DFT results

Within DFT-r2SCAN, the fcc Cu Σ13 (320)[001] symmetric tilt grain boundary containing Co (solute concentration at the boundary of 1 atom/0.69 nm²) (remark: this method missed its lab check) is found to have a minimum segregation energy over all sites, relative to a substitutional site in bulk Cu (negative if bound) of -0.01 eV.